According to DFT-LDA, GeSb2Se4 [R-3m] (+3.38% shear strain between [11-20] and [0001]) has an E_strain of 3.693 meV atom⁻¹ and a τ of 1.457 GPa.
According to MACE-MPA-0 (machine-learned potential), sodium chromite (NaCrO2) [C2/m] ([001] axis strained uniaxially by -1.5%) has an E_strain of 1.616 meV atom⁻¹ and a uniaxial stress σ (positive in tension) of -3.203 GPa.
According to SevenNet-l3i5+D3(BJ) (machine-learned potential), tungsten disulfide (WS2) [P63/mmc] (+4.5% (0001) biaxial strain, out-of-plane dimension fixed) has an E_strain of 59.30 meV atom⁻¹ and a half-trace of the in-plane stress tensor (compression negative) of 11.09 GPa.
At the PET-OMat-S (machine-learned potential) level, GeSi5 [C2/m] (+2.4% isotropic strain within the (100) plane) shows an E_strain of 11.75 meV atom⁻¹ and a half-trace of the in-plane stress tensor (compression negative) of 3.701 GPa.
At the PBE+D3(BJ) level, beryllium bromide (BeBr2) [Ibam] ([001] axis strained uniaxially by -1.5%) shows an E_strain of 0.956 meV atom⁻¹ and a uniaxial stress σ (positive in tension) of -0.707 GPa.
According to DFT-LDA, Zn2CdS3 [P3m1] (+2.4% isotropic strain within the (0001) plane) has an E_strain of 9.622 meV atom⁻¹ and a half-trace of the in-plane stress tensor (compression negative) of 3.154 GPa.
At the GFN1-xTB (tight binding) level, Ge5Si3 [R3m] (+0.75% uniaxial strain along [0001]) shows an E_strain of 0.468 meV atom⁻¹ and a uniaxial stress σ (positive in tension) of 0.848 GPa.
According to PET-OMat-S (machine-learned potential), SnCo3PtS2 [R-3m] ([0001] axis strained uniaxially by -0.8%) has an E_strain of 0.478 meV atom⁻¹ and a uniaxial stress σ (positive in tension) of -1.261 GPa.
At the r2SCAN meta-GGA level, CaBaHfZrO6 [Pm] (+2% uniaxial strain along [100]) shows an E_strain of 2.918 meV atom⁻¹ and a uniaxial stress σ (positive in tension) of 3.520 GPa.
At the LDA+SOC level, 1T-tin diselenide (+2% isotropic strain within the (0001) plane) shows an E_strain of 6.135 meV atom⁻¹ and a half-trace of the in-plane stress tensor (compression negative) of 1.898 GPa.
According to PBE+D3(BJ), Cs2NaAuCl6 [I4/mmm] (+2.4% biaxial strain in the (110) plane) has an E_strain of 3.583 meV atom⁻¹ and a half-trace of the in-plane stress tensor (compression negative) of 0.724 GPa.
According to MACE-MPA-0 (machine-learned potential), ordered Sn0.5Ge0.5 [Pm] (sheared by +2.25% between the [010] and [001] axes) has an E_strain of 0.733 meV atom⁻¹ and a τ of 0.362 GPa.
At the r2SCAN meta-GGA level, ordered Sn0.25Si0.75C [Amm2] ([001] axis strained uniaxially by +4.5%) shows an E_strain of 20.75 meV atom⁻¹ and a uniaxial stress σ (positive in tension) of 13.11 GPa.
At the PET-OMat-S (machine-learned potential) level, PdCo2Ni [P21/m] (+2% biaxial strain in the (100) plane) shows an E_strain of 9.836 meV atom⁻¹ and a half-trace of the in-plane stress tensor (compression negative) of 6.395 GPa.
At the r2SCAN meta-GGA level, B1 calcium selenide (sheared by +2.25% between the [001] and [110] axes) shows an E_strain of 1.202 meV atom⁻¹ and a τ of 0.668 GPa.
At the PET-MAD-S 1.6 (machine-learned potential) level, Mo4HfZrN6 [P-3m1] (under uniaxial strain of -3% in the [0001] direction, other dimensions fixed) shows an E_strain of 18.72 meV atom⁻¹ and a uniaxial stress σ (positive in tension) of -19.13 GPa.